First-principles data

With r2SCAN ΔSCF, we obtain for a complex of a nitrogen interstitial and substitutional gallium on the aluminum site (N_i–Ga_Al) in aluminum nitride (charge +3, atom: Al with 5 N at 1.84 to 2.30 Å and 3 Al at 2.59 to 2.60 Å, 2.3 Å from the defect) (remark: such values missed their lab check, which had only other elements) a core-level Al 2p binding-energy shift (relative to the perfect crystal) of 1.73 eV, an initial-state part of the Al 2p shift (relative to the perfect crystal) of 1.80 eV and a final-state (screening) part of the Al 2p shift (relative to the perfect crystal) of -0.07 eV. With HSE06 ΔSCF, we obtain for an Al atom (bonded to 4 N at 1.85 to 1.95 Å; 4.3 Å from the defect's centre; 1.3 Å into the Al0.25Ga0.75N from the interface at the N face (000-1) of Al0.25Ga0.75N) at interstitial H (charge +1; 5.1 Å into the Al0.25Ga0.75N from the interface at the N face (000-1) of Al0.25Ga0.75N) in a stack of polar-oriented Al0.25Ga0.75N with Si3N4 overlayers (remark: atoms' shifts narrowly missed their lab check; one small model of the interface; the frozen core made Al's shifts 12% off in test molecules) a core-level Al 2p binding-energy shift (relative to the same atom without the defect) of 0.88 eV. Calculations on an Al atom (bonded to 1 F at 1.90 Å and 8 Ti at 2.65 to 3.16 Å; bonded to the added F; 4.1 Å into the electrode from the electrode's outer plane) at interstitial F (4.1 Å into the electrode from the electrode's outer plane) in a stack of m-phase HfO2(001) contacted on both sides by Ti3AlC(001) with PBEsol ΔSCF on r2SCAN geometries (remark: atoms' shifts narrowly missed their lab check; one small model of the interface; the stack's own moments are left out; the frozen core made Al's shifts 12% off in test molecules) yield a core-level Al 2p binding-energy shift (relative to the mean line inside the electrode without the defect) of 0.68 eV, an initial-state part of the Al 2p shift (relative to the mean line inside the electrode without the defect) of 0.67 eV and a final-state (screening) part of the Al 2p shift (relative to the mean line inside the electrode without the defect) of 0.01 eV. Calculations on an Al atom (bonded to 5 O at 1.79 to 2.04 Å; 1.9 Å from the defect's centre; 5.0 Å into the amorphous Al2O3 from the interface) at an O vacancy (charge 0; 4.3 Å into the amorphous Al2O3 from the interface) in a stack of Al2O3 on InGaZnO4 (both amorphous) with HSE06 ΔSCF (remark: atoms' shifts narrowly missed their lab check; one small model of the interface; the frozen core made Al's shifts 12% off in test molecules) yield a core-level Al 2p binding-energy shift (relative to the same atom without the defect) of -0.53 eV. With PBEsol ΔSCF on r2SCAN geometries, we obtain for an Al atom (bonded to 5 O at 1.82 to 2.11 Å and 1 N at 2.00 Å; bonded to the added O; 2.0 Å into the amorphous Al2O3 from the electrode's outer plane) at interstitial O (1.9 Å into the amorphous Al2O3 from the electrode's outer plane) in a stack of amorphous Al2O3 capacitor with TiN(001) electrodes (remark: atoms' shifts narrowly missed their lab check; one small model of the interface; the stack has a lower, rebuilt form; includes a wider rearrangement of the stack; the shift's zero is unsure by a few tenths of an eV; the frozen core made Al's shifts 12% off in test molecules) a core-level Al 2p binding-energy shift (relative to the mean line 3 to 5.5 Å from the metal in the amorphous Al2O3 without the defect) of -0.71 eV, an initial-state part of the Al 2p shift (relative to the mean line 3 to 5.5 Å from the metal in the amorphous Al2O3 without the defect) of -0.29 eV and a final-state (screening) part of the Al 2p shift (relative to the mean line 3 to 5.5 Å from the metal in the amorphous Al2O3 without the defect) of -0.42 eV. Calculations on a complex of substitutional fluorine on the oxygen site and substitutional aluminum on the yttrium site (F_O–Al_Y) in bixbyite yttria (charge +1, on the Y site with 6 O at 2.25 to 2.33 Å, atom: Al with 4 O at 1.82 to 1.88 Å, part of the defect) with PBEsol ΔSCF on r2SCAN geometries (remark: such values missed their lab check, which had only other elements) yield a core-level Al 2p binding-energy shift (relative to Al on Y's site at charge 0) of 0.18 eV. With r2SCAN ΔSCF, we obtain for a complex of substitutional hafnium on the aluminum site and substitutional carbon on the oxygen site (Hf_Al–C_O) in α-aluminum oxide (#167) (charge -1, atom: Al with 1 C at 1.85 Å and 5 O at 1.88 to 2.07 Å, 1.9 Å from the defect) (remark: such values missed their lab check, which had only other elements) a core-level Al 2p binding-energy shift (relative to the perfect crystal) of -1.67 eV, an initial-state part of the Al 2p shift (relative to the perfect crystal) of -1.36 eV and a final-state (screening) part of the Al 2p shift (relative to the perfect crystal) of -0.31 eV. Calculations on an Al atom (bonded to 3 O at 1.74 to 1.80 Å and 1 N at 1.80 Å; bonded to the added N; 0.4 Å into the amorphous Al2O3 from the interface) at an O vacancy with added N (charge -1; 0.1 Å into the amorphous In3GaZn2O8 from the interface) in a stack of Al2O3 on In3GaZn2O8 (both amorphous) with PBEsol ΔSCF on HSE06 geometries (remark: atoms' shifts narrowly missed their lab check; one small model of the interface; the frozen core made Al's shifts 12% off in test molecules) yield a core-level Al 2p binding-energy shift (relative to the mean line inside the amorphous Al2O3 without the defect) of -0.89 eV, an initial-state part of the Al 2p shift (relative to the mean line inside the amorphous Al2O3 without the defect) of -0.64 eV and a final-state (screening) part of the Al 2p shift (relative to the mean line inside the amorphous Al2O3 without the defect) of -0.25 eV. With PBEsol ΔSCF on HSE06 geometries, we obtain for an Al atom (bonded to 4 O at 1.70 to 1.89 Å; 2.9 Å from the defect's centre; 3.2 Å into the amorphous Al2O3 from the interface) at an O vacancy with added 2 H (charge +2; 0.4 Å into the amorphous Al2O3 from the interface) in a stack of amorphous Al2O3 on amorphous SiO2 (remark: atoms' shifts narrowly missed their lab check; one small model of the interface; includes a wider rearrangement of the stack; the frozen core made Al's shifts 12% off in test molecules) a core-level Al 2p binding-energy shift (relative to the mean line inside the amorphous Al2O3 without the defect) of 1.41 eV, an initial-state part of the Al 2p shift (relative to the mean line inside the amorphous Al2O3 without the defect) of 1.36 eV and a final-state (screening) part of the Al 2p shift (relative to the mean line inside the amorphous Al2O3 without the defect) of 0.05 eV. Calculations on an Al atom (bonded to 3 O at 1.81 to 1.90 Å, 1 C at 2.01 Å and 1 F at 2.15 Å; bonded to the added F; 1.0 Å into the amorphous Al2O3 from the interface at the C face (000-1) of 4H-SiC) at a C dangling bond (backed by three Si) with added F (charge 0; 0.4 Å into the 4H-SiC from the interface at the C face (000-1) of 4H-SiC) in a stack of Al2O3 layer on the 4H-SiC(0001) surface with PBEsol ΔSCF on HSE06 geometries (remark: atoms' shifts narrowly missed their lab check; one small model of the interface; includes a wider rearrangement of the stack; the frozen core made Al's shifts 12% off in test molecules) yield a core-level Al 2p binding-energy shift (relative to the same atom without the defect) of 0.28 eV, an initial-state part of the Al 2p shift (relative to the same atom without the defect) of 0.26 eV and a final-state (screening) part of the Al 2p shift (relative to the same atom without the defect) of 0.02 eV. Calculations on a complex of substitutional sulfur on the oxygen site and substitutional aluminum on the silicon site (S_O–Al_Si) in alpha-quartz silicon dioxide (charge +3, atom: Al with 4 O at 1.65 to 1.89 Å, part of the defect) with HSE06 ΔSCF on r2SCAN geometries (remark: such values missed their lab check, which had only other elements) yield a core-level Al 2p binding-energy shift (relative to Al on Si's site at charge -1) of 6.54 eV. With r2SCAN ΔSCF on HSE06 geometries, we obtain for an Al atom (bonded to 5 O at 1.84 to 1.93 Å; 4.0 Å from the defect's centre; 5.0 Å into the amorphous Al2O3 from the other interface) at interstitial H (charge +1; 4.9 Å into the amorphous Al2O3 from the interface) in a stack of HfO2 on Al2O3 (both amorphous) (remark: atoms' shifts narrowly missed their lab check; one small model of the interface; the frozen core made Al's shifts 12% off in test molecules) a core-level Al 2p binding-energy shift (relative to the same atom without the defect) of 0.73 eV.